DFT results

[MACE-MPA-0 (machine-learned potential)] Sc₄Mn₄PbSi₃ (space group I4mm): K0 = 85 GPa
[LDA] Sr₂Pt₅Ag₅ (space group Pmmm), Ni_Pt center (next to 5 Ag and 3 Pt), site fraction 1/10 (remark: doubtful: it includes the strain energy of another functional's geometry): substitutional energy = 0.86 eV
[r2SCAN] Sn3GeS3Se5 (space group P3m1), In substituting for Sn (site 2 of 3), 1 in 12 (remark: doubtful: it includes the strain energy of another functional's geometry): substitutional energy = 0.32 eV
[HSE06] Ir₃InB (space group R3̄m), Tl_In center, site fraction 1/7 (remark: doubtful: it includes the strain energy of another functional's geometry): substitutional energy = 1.49 eV